Simulation summary

* gold bismuth hydride AuBiH$_4$ [No. 65]: LDA (VWN) N(E) within ~0.2 eV of E$_F$ 0.241 states/eV per atom
* iron cobalt boride FeCoB$_2$ [No. 11], biaxially strained by -2% in the (100) plane: PBEsol N(E) within ~0.2 eV of E$_F$ 0.634 states/eV per atom, spin polarization near the Fermi level -68.37 %, largest single-site spin moment (m$_{max}$) 0.967 μ_B, strain energy per atom 9.894 meV atom⁻¹, average in-plane stress (σ$_{xx}$ + σ$_{yy}$)/2 (tensile > 0) -10.64 GPa
* intermetallic SnAl$_5$ [No. 12]: PBEsol (remark: doubtful) N(E) within ~0.2 eV of E$_F$ 0.405 states/eV per atom
* TaSnS$_2$Se$_2$ [No. 156], biaxially strained by -1.6% in the (0001) plane: optB88-vdW N(E) within ~0.2 eV of E$_F$ 0.361 states/eV per atom, average in-plane stress (σ$_{xx}$ + σ$_{yy}$)/2 (tensile > 0) -2.582 GPa
* chromium molybdenum nitride CrMoN$_2$ [No. 164], biaxially strained by +1.2% in the (0001) plane: PBEsol (remark: doubtful) N(E) within ~0.2 eV of E$_F$ 0.700 states/eV per atom, Fermi velocity averaged over the Fermi surface 4.215 10⁵ m/s
* intermetallic Mn$_2$NiCo [No. 25]: LDA N(E) within ~0.2 eV of E$_F$ 1.449 states/eV per atom, Fermi velocity averaged over the Fermi surface 2.091 10⁵ m/s, spin polarization near the Fermi level 0.57 %, largest single-site spin moment (m$_{max}$) 0.107 μ_B
* vanadium tungsten chromium nitride VWCrN$_3$ [No. 156], with the lattice vectors of TaWCrN$_3$: LDA N(E) within ~0.2 eV of E$_F$ 0.620 states/eV per atom
* SnSi2CGe2 [Cm], +3.38% shear strain between [001] and [010]: PBE N(E) within ~0.2 eV of E$_F$ 0.174 states/eV per atom, strain energy per atom 4.517 meV atom⁻¹, shear stress component 2.182 GPa
* Co2Ni2GeSi3 [Pm], +2.4% biaxial strain in the (001) plane: PBE N(E) within ~0.2 eV of E$_F$ 0.391 states/eV per atom, strain energy per atom 11.97 meV atom⁻¹, average in-plane stress (σ$_{xx}$ + σ$_{yy}$)/2 (tensile > 0) 6.335 GPa
* tin indium selenide SnIn$_2$Se$_4$ [No. 119]: PBE N(E) within ~0.2 eV of E$_F$ 0.286 states/eV per atom
* AgIn [C2/m], +3% biaxial strain in the (001) plane, other dimensions held: LDA N(E) within ~0.2 eV of E$_F$ 0.330 states/eV per atom, Fermi velocity averaged over the Fermi surface 11.81 10⁵ m/s, strain energy per atom 16.50 meV atom⁻¹, average in-plane stress (σ$_{xx}$ + σ$_{yy}$)/2 (tensile > 0) 4.065 GPa
* BaTiTe3 [P63/mmc], +1% biaxial strain in the (0001) plane: PBEsol N(E) within ~0.2 eV of E$_F$ 0.446 states/eV per atom